Simulation summary

Calculations on the etch step NF3(g) → F (on 1 Zn) + NF2 (on 1 S) (NF3 breaking its N-F bond) on clean ZnS(110) in the B3 (zinc-blende) structure (periodic surface cell, 1.22 nm² in area) with transition-state theory on RPBE//r2SCAN+rVV10 (remark: not checked against measurements) yield a log10 of the rate of crossing the barrier in s⁻¹ (from the gas at 1 Torr, per free site, 25 °C) of -9.8, a log10 of the rate of crossing the barrier in s⁻¹ (from the gas at 1 Torr, per free site, 250 °C) of -4.9 and a log10 of the rate of crossing the barrier in s⁻¹ (from the gas at 1 Torr, per free site, 600 °C) of -2.0.
With transition-state theory on rev-vdW-DF2//r2SCAN+rVV10, we obtain for the reaction N-Ti(NMe2)3* + N2H4 → N-Ti(NMe2)2(NHNH2)* + HNMe2 (co-reactant's ligand exchange; following N-H* + Ti(NMe2)4 → N-Ti(NMe2)3* + HNMe2; the grafted Ti is bonded to one NH of the surface) on NH2/NH-terminated β-Si3N4(0001) (6.0 and 6.0 nm⁻², respectively) (simulation box cross-sectional area: 1.50 nm2) (remark: r2SCAN+rVV10 missed its lab check on barriers) a log10 of the rate of crossing the barrier in s⁻¹ (from the gas at 1 Torr, per free site, 100 °C) of -1.6, a log10 of the rate of crossing the barrier in s⁻¹ (from the gas at 1 Torr, per free site, 200 °C) of -0.9, a log10 of the rate of crossing the barrier in s⁻¹ (from the gas at 1 Torr, per free site, 300 °C) of -0.4, a log10 of the rate of crossing the barrier in s⁻¹ (from the gas at 1 Torr, per free site, 400 °C) of 0.0, a log10 of the rate constant of crossing the barrier in s⁻¹ (from the adsorbed state, 100 °C) of 2.5 and a log10 of the rate constant of crossing the barrier in s⁻¹ (from the adsorbed state, 200 °C) of 4.8.
With transition-state theory on HSE06-D3(BJ)//r2SCAN+rVV10, we obtain for the etch step (*Ge)3GeCl + Cl2(g) → (*Ge)2GeCl2 + *GeCl (Cl2 breaking the Ge-Ge back bond) on Ge(111) surface with each topmost Ge atom bonded to one H atom (simulation box with 1.25 nm² in-plane area) (remark: r2SCAN+rVV10 missed its lab check on barriers; a lower path may exist) a log10 of the rate of crossing the barrier in s⁻¹ (from the gas at 1 Torr, per free site, 25 °C) of -10.5, a log10 of the rate of crossing the barrier in s⁻¹ (from the gas at 1 Torr, per free site, 250 °C) of -4.8, a log10 of the rate of crossing the barrier in s⁻¹ (from the gas at 1 Torr, per free site, 600 °C) of -1.7, a log10 of the rate constant of crossing the barrier in s⁻¹ (from the adsorbed state, 25 °C) of -4.7, a log10 of the rate constant of crossing the barrier in s⁻¹ (from the adsorbed state, 250 °C) of 2.6 and a log10 of the rate constant of crossing the barrier in s⁻¹ (from the adsorbed state, 600 °C) of 6.4.
With transition-state theory on ωB97M-V//r2SCAN+rVV10 with a CCSD(T) cluster correction, we obtain for the ligand transfer F* + B(CH3)3 → CH3* + BF(CH3)2, which hands CH3 to a top Si atom (originally bonded to 3 O and 1 F) on amorphous SiO2 with 4.1 F per nm² (1.45 nm² cell) (remark: r2SCAN+rVV10 missed its lab check on barriers; one patch of a glass that a learned potential made; the surface is metastable, as it has a lower form) a log10 of the rate of crossing the barrier in s⁻¹ (from the gas at 1 Torr, per free site, 150 °C) of -21.3, a log10 of the rate of crossing the barrier in s⁻¹ (from the gas at 1 Torr, per free site, 250 °C) of -17.2, a log10 of the rate of crossing the barrier in s⁻¹ (from the gas at 1 Torr, per free site, 350 °C) of -14.5, a log10 of the rate constant of crossing the barrier in s⁻¹ (from the adsorbed state, 150 °C) of -14.6, a log10 of the rate constant of crossing the barrier in s⁻¹ (from the adsorbed state, 250 °C) of -9.6 and a log10 of the rate constant of crossing the barrier in s⁻¹ (from the adsorbed state, 350 °C) of -6.3.
With transition-state theory on RPBE//r2SCAN+rVV10, we obtain for the etch step *Zr + *OH + HI(g) → *Zr-I + H2O(g) (HI turning OH into H2O) on hydroxylated monoclinic ZrO2(001) with 7.5 bridging OH per nm² (simulation box with 1.07 nm² in-plane area) (remark: not checked against measurements; a barrierless path may exist) a log10 of the rate of crossing the barrier in s⁻¹ (from the gas at 1 Torr, per free site, 600 °C) of 1.1.
Calculations on the etch step (*Si)3Si(OCH3) + HF(g) → (*Si)2SiF(OCH3) + *SiH (HF breaking the Si-Si back bond) on Si(111), with one H on each top Si atom (1.15 nm² cell) with transition-state theory on rev-vdW-DF2//r2SCAN+rVV10 (remark: r2SCAN+rVV10 missed its lab check on barriers) yield a log10 of the rate of crossing the barrier in s⁻¹ (from the gas at 1 Torr, per free site, 25 °C) of -19.4, a log10 of the rate of crossing the barrier in s⁻¹ (from the gas at 1 Torr, per free site, 250 °C) of -9.9, a log10 of the rate of crossing the barrier in s⁻¹ (from the gas at 1 Torr, per free site, 600 °C) of -4.6, a log10 of the rate constant of crossing the barrier in s⁻¹ (from the adsorbed state, 25 °C) of -16.4, a log10 of the rate constant of crossing the barrier in s⁻¹ (from the adsorbed state, 250 °C) of -4.0 and a log10 of the rate constant of crossing the barrier in s⁻¹ (from the adsorbed state, 600 °C) of 2.6.
With transition-state theory on rev-vdW-DF2//r2SCAN+rVV10, we obtain for the reaction C-H* + ZnEt2 → C-ZnEt* + C2H6 (ligand exchange on a hydrogen-ended surface) on 1 ML H on diamond(111) (one H per topmost C atom) (slab model with a 0.88 nm² lateral cell) (remark: not checked against measurements) a log10 of the rate of crossing the barrier in s⁻¹ (from the gas at 1 Torr, per free site, 100 °C) of -29.4, a log10 of the rate of crossing the barrier in s⁻¹ (from the gas at 1 Torr, per free site, 200 °C) of -23.1, a log10 of the rate of crossing the barrier in s⁻¹ (from the gas at 1 Torr, per free site, 300 °C) of -18.9, a log10 of the rate of crossing the barrier in s⁻¹ (from the gas at 1 Torr, per free site, 400 °C) of -15.9, a log10 of the rate constant of crossing the barrier in s⁻¹ (from the adsorbed state, 100 °C) of -22.5 and a log10 of the rate constant of crossing the barrier in s⁻¹ (from the adsorbed state, 200 °C) of -15.1.
Calculations on the reaction GaCl(g) + H* → GaHCl* (insertion in a surface bond) at a surface Al atom on H-covered AlN(0001) (H on three top atoms in four, 1.00 nm² cell) with transition-state theory on RPBE//r2SCAN+rVV10 (remark: not checked against measurements; a lower path may exist; other bonds change too) yield a log10 of the rate of crossing the barrier in s⁻¹ (from the gas at 1 Torr, per free site, 1100 °C) of -1.6, a log10 of the rate of crossing the barrier in s⁻¹ (from the gas at 1 Torr, per free site, 1350 °C) of -1.0 and a log10 of the rate of crossing the barrier in s⁻¹ (from the gas at 1 Torr, per free site, 1600 °C) of -0.6.
With transition-state theory on HSE06-D3(BJ)//r2SCAN+rVV10, we obtain for the reaction H2O(g) → OH* + H* (dissociative adsorption; OH goes to the In atom and H to the As atom) at a threefold atom at the trench's edge and the dimer atom that it bears (bare In and bare As) on clean InAs(001)-β2(2×4) (slab model with a 2.96 nm² lateral cell) (remark: r2SCAN+rVV10 missed its lab check on barriers) a log10 of the rate of crossing the barrier in s⁻¹ (from the gas at 1 Torr, per free site, 400 °C) of -1.9, a log10 of the rate of crossing the barrier in s⁻¹ (from the gas at 1 Torr, per free site, 550 °C) of -1.0, a log10 of the rate of crossing the barrier in s⁻¹ (from the gas at 1 Torr, per free site, 700 °C) of -0.3, a log10 of the rate constant of crossing the barrier in s⁻¹ (from the adsorbed state, 400 °C) of 2.9, a log10 of the rate constant of crossing the barrier in s⁻¹ (from the adsorbed state, 550 °C) of 4.7 and a log10 of the rate constant of crossing the barrier in s⁻¹ (from the adsorbed state, 700 °C) of 6.0.
Calculations on the ligand transfer F* + B(CH3)3 → CH3* + BF(CH3)2, which hands CH3 to a top Al atom (originally bonded to 5 F) on amorphous form of AlF3 (periodic surface cell, 1.39 nm² in area) with transition-state theory on r2SCAN+rVV10 (remark: this method missed its lab check on barriers; a higher saddle may lie on the way; one site of one small amorphous model) yield a log10 of the rate of crossing the barrier in s⁻¹ (from the gas at 1 Torr, per free site, 150 °C) of -5.5, a log10 of the rate of crossing the barrier in s⁻¹ (from the gas at 1 Torr, per free site, 250 °C) of -4.4, a log10 of the rate of crossing the barrier in s⁻¹ (from the gas at 1 Torr, per free site, 350 °C) of -3.7, a log10 of the rate constant of crossing the barrier in s⁻¹ (from the adsorbed state, 150 °C) of -0.1, a log10 of the rate constant of crossing the barrier in s⁻¹ (from the adsorbed state, 250 °C) of 2.2 and a log10 of the rate constant of crossing the barrier in s⁻¹ (from the adsorbed state, 350 °C) of 3.8.
Calculations on the etch step CF4(g) → CF3 (on 1 Mg and 1 O) + F (on 1 Mg), with the surface's Mg-O parted (CF4 breaking its C-F bond) on unpassivated MgO(100) surface (simulation box with 1.41 nm² in-plane area) with transition-state theory on HSE06-D3(BJ)//r2SCAN+rVV10 (remark: not checked against measurements; a lower path may exist) yield a log10 of the rate of crossing the barrier in s⁻¹ (from the gas at 1 Torr, per free site, 25 °C) of -38.0, a log10 of the rate of crossing the barrier in s⁻¹ (from the gas at 1 Torr, per free site, 250 °C) of -21.0, a log10 of the rate of crossing the barrier in s⁻¹ (from the gas at 1 Torr, per free site, 600 °C) of -11.7, a log10 of the rate constant of crossing the barrier in s⁻¹ (from the adsorbed state, 25 °C) of -30.8 and a log10 of the rate constant of crossing the barrier in s⁻¹ (from the adsorbed state, 250 °C) of -12.5.
Calculations on the reaction SbH3(g) → SbH2* + H* (dissociative adsorption; SbH2 goes to the Ga atom and H to the Sb atom) at two bonded surface atoms (bare Ga and bare Sb) on clean (110)-oriented GaSb surface (slab model with a 1.58 nm² lateral cell) with transition-state theory on rev-vdW-DF2//r2SCAN+rVV10 (remark: r2SCAN+rVV10 missed its lab check on barriers) yield a log10 of the rate of crossing the barrier in s⁻¹ (from the gas at 1 Torr, per free site, 400 °C) of 0.4, a log10 of the rate of crossing the barrier in s⁻¹ (from the gas at 1 Torr, per free site, 550 °C) of 0.9, a log10 of the rate of crossing the barrier in s⁻¹ (from the gas at 1 Torr, per free site, 700 °C) of 1.2, a log10 of the rate constant of crossing the barrier in s⁻¹ (from the adsorbed state, 400 °C) of 7.7, a log10 of the rate constant of crossing the barrier in s⁻¹ (from the adsorbed state, 550 °C) of 8.6 and a log10 of the rate constant of crossing the barrier in s⁻¹ (from the adsorbed state, 700 °C) of 9.3.
Calculations on the etch step CH3F(g) → CH3 (on 1 O) + F (on 3 Y) (CH3F breaking its C-F bond) on bare bixbyite Y2O3(111) (1.94 nm² cell) with transition-state theory on rev-vdW-DF2//r2SCAN+rVV10 (remark: not checked against measurements) yield a log10 of the rate of crossing the barrier in s⁻¹ (from the gas at 1 Torr, per free site, 250 °C) of -4.0, a log10 of the rate of crossing the barrier in s⁻¹ (from the gas at 1 Torr, per free site, 600 °C) of -1.1, a log10 of the rate constant of crossing the barrier in s⁻¹ (from the adsorbed state, 25 °C) of -9.7, a log10 of the rate constant of crossing the barrier in s⁻¹ (from the adsorbed state, 250 °C) of -0.3 and a log10 of the rate constant of crossing the barrier in s⁻¹ (from the adsorbed state, 600 °C) of 4.8.
With transition-state theory on RPBE//r2SCAN+rVV10, we obtain for the etch step (*Ge)(*Si)(*SiH)GeF + HF(g) → (*Ge)(*SiH)GeF2 + *SiH (HF breaking the Ge-Si back bond) on H/Si0.5Ge0.5(100)-(2×1) at a coverage of one H on each dimer atom (Ge with F at 1.77 Å, Si at 2.40 and 2.46 Å and Ge at 2.44 Å in the initial state, 2.40 Å bond ruptured, 1.22 nm² per cell) (remark: r2SCAN+rVV10 missed its lab check on barriers; one random arrangement of the alloy) a log10 of the rate of crossing the barrier in s⁻¹ (from the gas at 1 Torr, per free site, 25 °C) of -22.9, a log10 of the rate of crossing the barrier in s⁻¹ (from the gas at 1 Torr, per free site, 250 °C) of -11.8, a log10 of the rate of crossing the barrier in s⁻¹ (from the gas at 1 Torr, per free site, 600 °C) of -5.8 and a log10 of the rate constant of crossing the barrier in s⁻¹ (from the adsorbed state, 25 °C) of -15.7.
Calculations on the ligand transfer F* + SnCl4 → Cl* + SnFCl3, which hands Cl to a top Zr atom (originally bonded to 6 F) on (-111) crystal plane of beta-phase ZrF4, as a surface (periodic surface cell, 1.80 nm² in area) with transition-state theory on ωB97M-V//r2SCAN+rVV10 (remark: r2SCAN+rVV10 missed its lab check on barriers; a lower path may exist; the products lie above the transition state; the saddle may be that of another motion) yield a log10 of the rate of crossing the barrier in s⁻¹ (from the gas at 1 Torr, per free site, 150 °C) of -1.6, a log10 of the rate of crossing the barrier in s⁻¹ (from the gas at 1 Torr, per free site, 250 °C) of -1.3, a log10 of the rate of crossing the barrier in s⁻¹ (from the gas at 1 Torr, per free site, 350 °C) of -1.0, a log10 of the rate constant of crossing the barrier in s⁻¹ (from the adsorbed state, 150 °C) of 3.6, a log10 of the rate constant of crossing the barrier in s⁻¹ (from the adsorbed state, 250 °C) of 5.1 and a log10 of the rate constant of crossing the barrier in s⁻¹ (from the adsorbed state, 350 °C) of 6.1.
With transition-state theory on r2SCAN+rVV10, we obtain for the reaction O-BCl2* + H2O → O-BCl(OH)* + HCl (co-reactant's ligand exchange; following O-H* + BCl3 → O-BCl2* + HCl; the grafted B is bonded to two O of the surface) on hydroxylated monoclinic HfO2(-111), with 2.3 terminal OH and 2.3 bridging OH per nm² (simulation box cross-sectional area: 1.31 nm2) (remark: this method missed its lab check on barriers; the barrier may be largely the molecule's release from another site; the reference surface relaxed to a lower form) a log10 of the rate of crossing the barrier in s⁻¹ (from the gas at 1 Torr, per free site, 300 °C) of -1.1, a log10 of the rate of crossing the barrier in s⁻¹ (from the gas at 1 Torr, per free site, 400 °C) of -0.4, a log10 of the rate constant of crossing the barrier in s⁻¹ (from the adsorbed state, 100 °C) of -9.0, a log10 of the rate constant of crossing the barrier in s⁻¹ (from the adsorbed state, 200 °C) of -4.2, a log10 of the rate constant of crossing the barrier in s⁻¹ (from the adsorbed state, 300 °C) of -1.0 and a log10 of the rate constant of crossing the barrier in s⁻¹ (from the adsorbed state, 400 °C) of 1.2.
Calculations on the reaction Ge2H6(g) → GeH3* + GeH3* (dissociative adsorption; GeH3 goes to the Ge atom and GeH3 to the Sn atom) at neighbouring atoms of two dimers in one row (bare Ge and bare Sn) on H/Ge(001)-(2×1), H-covered everywhere but the reaction site (slab model with a 2.56 nm² lateral cell) with transition-state theory on r2SCAN+rVV10 (remark: this method missed its lab check on barriers; a lower path may exist) yield a log10 of the rate of crossing the barrier in s⁻¹ (from the gas at 1 Torr, per free site, 300 °C) of -1.4, a log10 of the rate of crossing the barrier in s⁻¹ (from the gas at 1 Torr, per free site, 400 °C) of -1.0, a log10 of the rate of crossing the barrier in s⁻¹ (from the gas at 1 Torr, per free site, 500 °C) of -0.7, a log10 of the rate constant of crossing the barrier in s⁻¹ (from the adsorbed state, 300 °C) of 5.3, a log10 of the rate constant of crossing the barrier in s⁻¹ (from the adsorbed state, 400 °C) of 6.3 and a log10 of the rate constant of crossing the barrier in s⁻¹ (from the adsorbed state, 500 °C) of 7.0.
With transition-state theory on HSE06-D3(BJ)//r2SCAN+rVV10, we obtain for the reaction O-H* + AlMe3 → O-AlMe2* + CH4 (first ligand exchange) on 4H-SiC(0001) with a monolayer of OH bonded atop the surface Si atoms, one per Si (simulation box cross-sectional area: 0.98 nm2) (remark: r2SCAN+rVV10 missed its lab check on barriers; a lower path may exist; on the hexagonally stacked one of this polytype's two terraces) a log10 of the rate of crossing the barrier in s⁻¹ (from the gas at 1 Torr, per free site, 100 °C) of 2.5, a log10 of the rate of crossing the barrier in s⁻¹ (from the gas at 1 Torr, per free site, 200 °C) of 1.7, a log10 of the rate of crossing the barrier in s⁻¹ (from the gas at 1 Torr, per free site, 300 °C) of 1.2, a log10 of the rate of crossing the barrier in s⁻¹ (from the gas at 1 Torr, per free site, 400 °C) of 0.8, a log10 of the rate constant of crossing the barrier in s⁻¹ (from the adsorbed state, 100 °C) of 6.1 and a log10 of the rate constant of crossing the barrier in s⁻¹ (from the adsorbed state, 200 °C) of 7.4.
Calculations on the etch step SF4(g) → F (on 3 Mo) + SF3 (near the surface, with no covalent bond to it) (SF4 breaking its S-F bond) on single-layer MoS2 with 1 of every 16 top-layer S atoms removed (simulation box with 1.40 nm² in-plane area) with transition-state theory on rev-vdW-DF2//r2SCAN+rVV10 (remark: not checked against measurements; the path was followed in a higher electronic state) yield a log10 of the rate of crossing the barrier in s⁻¹ (from the gas at 1 Torr, per free site, 25 °C) of -4.2, a log10 of the rate of crossing the barrier in s⁻¹ (from the gas at 1 Torr, per free site, 250 °C) of -1.5, a log10 of the rate of crossing the barrier in s⁻¹ (from the gas at 1 Torr, per free site, 600 °C) of 0.1, a log10 of the rate constant of crossing the barrier in s⁻¹ (from the adsorbed state, 25 °C) of 2.4, a log10 of the rate constant of crossing the barrier in s⁻¹ (from the adsorbed state, 250 °C) of 6.7 and a log10 of the rate constant of crossing the barrier in s⁻¹ (from the adsorbed state, 600 °C) of 9.0.
With transition-state theory on r2SCAN+rVV10, we obtain for the reaction N2H4(g) + C2H5* → N2H3* + C2H6(g) (exchange with a surface group; the molecule's H atom bonds to the surface group's C atom, and the rest of the molecule stays on the surface) at a surface Ga atom on H-passivated GaN(0001), except at the reaction site (θ(H) = 3/4, H adsorbed on a neighbouring Ga atom, in-plane cell area 1.05 nm²) (remark: not checked against measurements; the barrier may be largely the molecule's release from another site) a log10 of the rate of crossing the barrier in s⁻¹ (from the gas at 1 Torr, per free site, 700 °C) of 3.8, a log10 of the rate of crossing the barrier in s⁻¹ (from the gas at 1 Torr, per free site, 900 °C) of 3.5, a log10 of the rate of crossing the barrier in s⁻¹ (from the gas at 1 Torr, per free site, 1100 °C) of 3.3, a log10 of the rate constant of crossing the barrier in s⁻¹ (from the adsorbed state, 700 °C) of 5.6, a log10 of the rate constant of crossing the barrier in s⁻¹ (from the adsorbed state, 900 °C) of 6.9 and a log10 of the rate constant of crossing the barrier in s⁻¹ (from the adsorbed state, 1100 °C) of 7.8.
Calculations on the etch step CCl4(g) → CCl3 (near the surface, with no covalent bond to it) + Cl (on 1 In) (CCl4 breaking its C-Cl bond) on bare InP(110) (1.47 nm² cell) with transition-state theory on r2SCAN+rVV10 (remark: not checked against measurements) yield a log10 of the rate of crossing the barrier in s⁻¹ (from the gas at 1 Torr, per free site, 25 °C) of 0.7, a log10 of the rate of crossing the barrier in s⁻¹ (from the gas at 1 Torr, per free site, 250 °C) of 1.5, a log10 of the rate of crossing the barrier in s⁻¹ (from the gas at 1 Torr, per free site, 600 °C) of 2.1, a log10 of the rate constant of crossing the barrier in s⁻¹ (from the adsorbed state, 25 °C) of 4.2, a log10 of the rate constant of crossing the barrier in s⁻¹ (from the adsorbed state, 250 °C) of 8.1 and a log10 of the rate constant of crossing the barrier in s⁻¹ (from the adsorbed state, 600 °C) of 10.1.
Calculations on the ligand transfer F* + GaCl3 → Cl* + GaFCl2, which hands Cl to a top Al atom (originally bonded to 2 O and 2 F) on amorphous Al2O3 with 7.2 F/nm² (periodic surface cell, 1.11 nm² in area) with transition-state theory on RPBE//r2SCAN+rVV10 (remark: r2SCAN+rVV10 missed its lab check on barriers; a higher saddle may lie on the way; a lower path may exist; one patch of a glass that a learned potential made; the products lie above the transition state; the surface is metastable, as it has a lower form) yield a log10 of the rate of crossing the barrier in s⁻¹ (from the gas at 1 Torr, per free site, 250 °C) of -6.2, a log10 of the rate of crossing the barrier in s⁻¹ (from the gas at 1 Torr, per free site, 350 °C) of -5.2, a log10 of the rate constant of crossing the barrier in s⁻¹ (from the adsorbed state, 150 °C) of 0.7, a log10 of the rate constant of crossing the barrier in s⁻¹ (from the adsorbed state, 250 °C) of 3.0 and a log10 of the rate constant of crossing the barrier in s⁻¹ (from the adsorbed state, 350 °C) of 4.6.
Calculations on the ligand transfer F* + SiHCl(CH3)2 → H* + SiFCl(CH3)2, which hands H to a top Zn atom (originally bonded to 5 F) on (110) facet of ZnF2 (periodic surface cell, 1.65 nm² in area) with transition-state theory on RPBE//r2SCAN+rVV10 (remark: r2SCAN+rVV10 missed its lab check on barriers; a lower path may exist; the barrier may be largely the molecule's release from another site) yield a log10 of the rate of crossing the barrier in s⁻¹ (from the gas at 1 Torr, per free site, 150 °C) of -19.0, a log10 of the rate of crossing the barrier in s⁻¹ (from the gas at 1 Torr, per free site, 250 °C) of -15.4 and a log10 of the rate of crossing the barrier in s⁻¹ (from the gas at 1 Torr, per free site, 350 °C) of -12.9.
With transition-state theory on r2SCAN+rVV10, we obtain for the ligand transfer F* + SiHCl(CH3)2 → H* + SiFCl(CH3)2, which hands H to a top In atom (originally bonded to 6 F) on (01-12) facet of InF3 (periodic surface cell, 1.17 nm² in area) (remark: this method missed its lab check on barriers; other bonds change too; the products lie above the transition state) a log10 of the rate of crossing the barrier in s⁻¹ (from the gas at 1 Torr, per free site, 150 °C) of 2.8, a log10 of the rate of crossing the barrier in s⁻¹ (from the gas at 1 Torr, per free site, 250 °C) of 2.4 and a log10 of the rate of crossing the barrier in s⁻¹ (from the gas at 1 Torr, per free site, 350 °C) of 2.1.